Calculated properties

## C on O's site with added H near the interface of amorphous SiO2 on amorphous InGaZnO4 (model 2), 6.6 Å into the amorphous InGaZnO4 from interface 1
TASK results
remark: one site in one model; a metastable level in HSE06; the glass itself may hold the carrier; the passivant doesn't stay bonded at the defect; the same calculation in HSE06 missed its lab check
(0/-1) charge transition level above the a-InGaZnO4 VBM: 0.80 eV